First-principles data

[HSE06, with r2SCAN's spin-orbit correction] Li4Sr4Sb3As [Pm], light: sun, lifetime: 1, gap: HSE06, bands: semilocal: computed bandgap of the PV cell absorber = 1.19 eV